DFT results

compound, symmetry, system, theory, remark, result
baddeleyite-type HfO₂, -, "S–W defect pair (S_O–W_Hf), charge 0, spin 1, on the O site with 3 Hf at a mean 2.08 Å, about C1 symmetry, nucleus: O with 1 W at 2.10 Å and 3 Hf at 2.13 to 2.25 Å, 2.1 Å from the atom with the most spin", HSE06, -, isotropic hyperfine parameter a for ¹⁷O -1.72 MHz; A_dip(¹⁷O) (A∥ = A_iso + 2A_dip) -2.69 MHz; nuclear quadrupole coupling constant of ¹⁷O -1.46 MHz; asymmetry of the EFG tensor 0.33; Voronoi spin population of the atom 0.070 electrons; net p-electron spin within the atom's projector augmented-wave sphere 0.025 electrons
α-Al₂O₃, R3̄c, "Pt substituting for Al, charge 0, spin 1/2, about C1 symmetry, nucleus: O with 4 Al at 1.82 to 2.01 Å, 4.26 Å from the atom with the most spin", HSE06, -, isotropic hyperfine parameter a for ¹⁷O -5.56 MHz; A_dip(¹⁷O) (A∥ = A_iso + 2A_dip) -1.16 MHz; Voronoi spin population of the atom 0.006 electrons; atomic s spin population ρs (PAW sphere) 0.001 electrons; net p-electron spin within the atom's projector augmented-wave sphere 0.005 electrons
baddeleyite (ZrO₂), -, "Nb–Si defect pair (Nb_Zr–Si_Zr), charge -1, spin 1, about C1 symmetry, nucleus: O with 3 Zr at 2.13 to 2.25 Å and 1 Nb at 2.21 Å, 2.21 Å from the atom with the most spin", PBEsol on HSE06 geometries, -, isotropic hyperfine parameter a for ¹⁷O 2.35 MHz; A_dip(¹⁷O) (A∥ = A_iso + 2A_dip) 1.46 MHz; nuclear quadrupole coupling constant of ¹⁷O -1.03 MHz; Voronoi spin population of the atom 0.057 electrons
ordered Hf₀.₅Zr₀.₅O₂, Pc, "C–Y defect pair (C_O–Y_Zr), polar orthorhombic phase, Hf and Zr in alternate (001) planes, charge 0, spin 1/2, on the O site with 2 Hf and 1 Zr at a mean 2.11 Å, about C1 symmetry, nucleus: O with 1 Zr at 2.00 Å, 1 Hf at 2.05 Å and 1 Y at 2.28 Å, 2.81 Å from the atom with the most spin", PBEsol on HSE06 geometries, this charge is never the stable one, isotropic hyperfine parameter a for ¹⁷O -4.82 MHz; A_dip(¹⁷O) (A∥ = A_iso + 2A_dip) -2.48 MHz; nuclear quadrupole coupling constant of ¹⁷O -1.00 MHz; Voronoi spin population of the atom 0.019 electrons